Calculated properties

Calculations on LaSbS3 (Pnma) with DD-RSH-CAM with spin-orbit coupling yield a calculated DD-RSH-CAM E_g(min. direct) − E_g(fundamental) of 0.00 eV.
Calculations on Hf2CoIn (C2/m) with r2SCAN meta-GGA yield a crystallographic density D_x of 11.45 g/cm3 and a DOS(E_F) of 0.77 per eV per atom.
Calculations on Cs2Al2As2O7 (Imm2) with r2SCAN+rVV10 yield a V/N of 19 Å3/atom.
Calculations on A15 Nb3Ga (310) (Pm-3n) with r2SCAN meta-GGA yield a γ_surf of 2.2 J/m^2.
Calculations on wurtzite-stannite Cu2ZnSiSe4 with r2SCAN meta-GGA yield a V/N of 21 Å3/atom.
Calculations on Ag2ZnSiTe4 (I-4) (carriers: electrons) with HSE06 with spin-orbit coupling where it matters, at 300 K yield an electron density-of-states effective mass (HSE06) of 0.13 m₀.
With r2SCAN+rVV10, we obtain for Ti5Se8 (C2/m) a V/N of 21 Å3/atom.
Calculations on A-site-ordered perovskite NdCu3Fe4O12 (gap: HSE06, wavelength: 589, thickness: 30) with r2SCAN+U (remark: 4f levels left out) yield a calculated Kane energy E_P of the lowest direct interband transition of 0.21 eV.